Computed values

CuAgBr2 [P-4m2]; r2SCAN+D4; bulk modulus B 41 GPa
CGeSi₄(010) surface [Imm2, orthorhombic], 3.6 Å film; LDA; average nearest-neighbor distance 2.192 Å; vertical distance between the film's topmost and bottommost nuclei 2.747 Å; shortest nearest-neighbor distance 1.920 Å
ZnAl2P2I2 [Fmm2], sheet, 1 layer; PET-MAD-S 1.6+D3(BJ) (machine-learned potential); energy of cleavage 0.29 J/m^2
Heusler MnNi₂Si, V_Si× center, 32-atom cell; PBEsol; density of states within about 0.4 eV of the Fermi energy 0.689 states/eV per atom; spin polarisation in the vicinity of the Fermi level -23.70 %; maximum spin magnetic moment on a single atom 3.277 Bohr magnetons